At the HSE06 hybrid DFT level, the neutral point defect V_Y in YZrZn4 (F-43m) (pure-element reservoirs, 24-atom supercell) (remark: doubtful: it includes the strain energy of another functional's geometry) shows a formation enthalpy of 1.70 eV. According to DFT (PBEsol), Mn2Pt10AsP (I4/mmm) has a volume of 15.1 Å³ per atom. According to r2SCAN meta-GGA, a neutral Li interstitial in PbVAsO6 (P312) (27-atom cell) has a calculated largest spacing between adjacent energy levels near the Fermi level of 0.396 eV and a calculated E_gap (HOMO-LUMO) of 0.000 eV. According to DFT-LDA, Hf2NbWC4 (C2/m) (remark: doubtful: it includes the strain energy of another functional's geometry) has a ΔEf of -0.69 eV/atom. At the vdW-DF2 level, TiVAs (100) (P4/nmm) (d_slab = 7.1 Å) shows a density of states within about 0.2 eV of the Fermi energy of 0.840 states/eV per atom. At the HSE06 hybrid DFT level, Cs2PtI2Br2 (Pmm2) shows a calculated band-gap energy of 2.81 eV. At the r2SCAN+SOC level, the neutral point defect V_Au (next to 6 Au, 4 Ni and 4 Zn) in NiAu4Zn3 (P4/mmm) (pure-element reservoirs, 32-atom supercell) shows a formation enthalpy of 0.98 eV. According to r2SCAN meta-GGA, Ti5Ru4Cu (101) (P4/m) (d_slab = 11.1 Å) has a density of states within about 0.2 eV of the Fermi energy of 0.754 states/eV per atom.